First-principles data

When C on O's site in alpha-quartz SiO2 [P3221] (charge -2, atom: C with 3 Si at 1.75 to 1.78 Å, part of the defect) is calculated with r2SCAN meta-GGA, the ground-state partial charge on carbon from Bader analysis is -2.73 e.